| Compound | Symmetry | Case | Functional | Remark | Result |
|---|---|---|---|---|---|
| Ti₃VAl₂C₂ | #164 | - | rev-vdW-DF2 | - | average DOS within approximately ±0.4 eV of the Fermi level 0.467 states/eV per atom |
| Ta₃Te₂Se₄ | #8 | - | HSE12 | - | computed band gap 0.00 eV |
| BaAu2Sn2 | P4/nmm | (100) surface, 7.1 Å film | PBEsol | doubtful | average DOS within approximately ±0.2 eV of the Fermi level 0.727 states/eV per atom |
| SrAu₂Ag₂ | #139 | - | rev-vdW-DF2 | - | average DOS within approximately ±0.2 eV of the Fermi level 0.373 states/eV per atom |
| Mo₄C₃Si | #25 | gallium substituting for silicon (GaSi), on 1 of 4 sublattice sites | LDA | doubtful: it includes the strain energy of another functional's geometry | energy of substitution 1.41 eV |
| BaTaRhO₆ | #149 | - | r2SCAN | - | maximum local spin moment 1.002 μB |
| Hf₅Se₆Te₄ | #8 | two-dimensional crystal, 1-layer | rVV10 | - | WF 4.96 eV |
| KInSbH | #160 | (11-20) facet, film 11.3 angstroms in thickness | MS-PBEl | - | VBM depth below vacuum 3.87 eV |
| RbAuS₂O₈ | #2 | neutral native gold interstitial (Auᵢ), cell size N_atoms = 36 | r2SCAN+D4 | - | net spin magnetic moment per cell 1 μB; maximum local spin moment 0.506 μB |
| Cu3AgCd2Ge2S2Te6 | P1 | - | HSE06 | - | energy of mixing ΔE_mix (reference states: Cu₂CdGeSTe₃ and Ag₂CdGeSTe₃, both in space group Cm) 4.149 meV/atom |
| ZnCdSi₂As₄ | #82 | - | HSE06 | - | computed band gap 1.71 eV |
| Au4CuInSn6 | P1 | - | PBEsol | - | average DOS within approximately ±0.4 eV of the Fermi level 0.388 states/eV per atom |